Ni4In2SnBi5 (space group P-42m) by BEEF-vdW (remark: doubtful: it includes the strain energy of another functional's geometry) -> enthalpy of mixing ΔH_mix from the P42/mcm end members Ni2InSn3 and Ni2InBi3 15.99 meV per atom